Simulation summary

[r²SCAN+rVV10] triclinic BrCuGaI3 (space group P1): volume = 33.6 Å³ per atom
[DFT (r2SCAN)] tetragonal CaLaSr2 (space group P4mm): nearest neighbours (Ca–La) = 3.81 Å, nearest neighbours (Sr–Sr) = 3.99 Å
[DFT (r2SCAN)] TiNiSi-type LaPtSn (space group Pnma): field gradient Vzz (La) = 4.42 ×10²¹ V/m², field gradient's asymmetry (La) = 0.17, quadrupole coupling size (La) = 22.0 MHz, highest NQR line (La) = 4.70 MHz, field gradient Vzz (Sn) = 8.71 ×10²¹ V/m², field gradient's asymmetry (Sn) = 0.23
[r²SCAN+U] monoclinic Ni3O14P4Zn (space group P2_1/c): distance to the next valence band of its spin = 0.00 eV
[r²SCAN+rVV10] C3H5N3S (space group P21/c): electrons per atom (filled shells, C 2p) = 2.5, band centre from the valence band top (filled shells, C 2p) = -5.62 eV, electrons per atom (filled shells, H 1s) = 0.6, band centre from the valence band top (filled shells, H 1s) = -6.26 eV, electrons per atom (filled shells, N 2p) = 3.7, band centre from the valence band top (filled shells, N 2p) = -4.79 eV
[r²SCAN+rVV10] orthorhombic InSbSr2Te5 (space group Cmc2_1): field gradient Vzz (In) = 6.27 ×10²¹ V/m², field gradient's asymmetry (In) = 0.76, quadrupole coupling size (In) = 117 MHz, highest NQR line (In) = 18.5 MHz, field gradient Vzz (Sb) = -7.78 ×10²¹ V/m², field gradient's asymmetry (Sb) = 0.07
[r²SCAN+U] triclinic CaMnO8P2Sr (space group P-1): quadrupole coupling size (Ca) = 2.10 MHz, highest NQR line (Ca) = 0.410 MHz, field gradient Vzz (Mn) = -5.12 ×10²¹ V/m², field gradient's asymmetry (Mn) = 0.73, quadrupole coupling size (Mn) = 40.8 MHz, highest NQR line (Mn) = 11.3 MHz
[DFT (r2SCAN)] Ti3CrNi12 (space group P4/mmm): states at the Fermi level = 0.57 per eV per atom
[r²SCAN+rVV10] Fr3Rb(TeO3)2 (space group P-3m1): mean Bader basin volume (Fr) = 40.4 Å³, mean Bader basin volume (Rb) = 24.1 Å³, mean Bader basin volume (Te) = 26.9 Å³, mean Bader basin volume (O) = 18.4 Å³
[hybrid DFT (HSE06)] monoclinic C20H11NO2 (space group C2/c): calculated least direct gap = 2.75 eV, calculated band gap with spin-orbit coupling = 2.65 eV
[r²SCAN+rVV10] tetragonal Au4Ba2Bi3In (space group P-4m2): mean Bader basin volume (Ba) = 28.2 Å³, mean Bader basin volume (Au) = 28.0 Å³, mean Bader basin volume (In) = 24.4 Å³, mean Bader basin volume (Bi) = 28.5 Å³
[DFT (r2SCAN)] rhombohedral AuBPdPt (space group R3m): field gradient Vzz (Pd) = -5.47 ×10²¹ V/m², field gradient's asymmetry (Pd) = 0.00, quadrupole coupling size (Pd) = 87.4 MHz, highest NQR line (Pd) = 26.2 MHz, field gradient Vzz (B) = 0.77 ×10²¹ V/m², field gradient's asymmetry (B) = 0.00
[DFT (r2SCAN)] orthorhombic NiPt8V2 (space group Immm): sizes of spin moments (with spin-orbit coupling, Ni) = 0.78 μB, net spin moment (with spin-orbit coupling) = 0.71 μB per formula unit
[r²SCAN+rVV10] orthorhombic BaBiSn2Sr (space group Imm2): states at the Fermi level = 0.37 per eV per atom
[DFT (r2SCAN)] Yb5Pt3 (space group P63/mcm): reflectance (450 nm) = 58 %, reflectance (550 nm) = 60 %, reflectance (633 nm) = 56 %, reflectance (650 nm) = 56 %
[r²SCAN+U] trigonal GeMnO6Te (space group P312): quadrupole coupling size (O) = 6.92 MHz, highest NQR line (O) = 1.91 MHz